Computed values

With r²SCAN+rVV10//rev-vdW-DF2, we obtain for Mo(C₆H₆)₂ (g) + 18 N₂H₄ (g) = Mo (s) + 12 HCN (g) + 24 NH₃ (g) (remark: this method missed its lab check, putting depositions too far uphill) an electronic contribution to the reaction energy of -9.86 eV, a ΔG_rxn (200 °C, each gas at 1 bar) of -24.60 eV, a ΔG_rxn (300 °C, each gas at 1 bar) of -27.28 eV and a ΔG_rxn (400 °C, each gas at 1 bar) of -29.98 eV.

Calculations on a Ga atom (bonded to 5 O; 3.99 Å from the defect) at an O vacancy with one H 3.6 Å away (charge -1; as H on metal; the missing O was bonded to 3 In and 1 Zn; the metals nearest to the vacant site are In at 1.7 Å, In at 2.0 Å, In at 2.3 Å, In at 3.5 Å and In at 3.9 Å) in amorphous oxide with a metal composition of In:Ga:Zn = 10:1:1 with r2SCAN (remark: such values missed their lab check; a learned potential made the glass; it may ionize in a larger cell; metals trap two of the electrons, and in HSE06 such forms are almost never as stable as charge +1) yield a C_Q(⁷¹Ga) of 16.4 MHz and an electric field gradient asymmetry parameter of 0.13.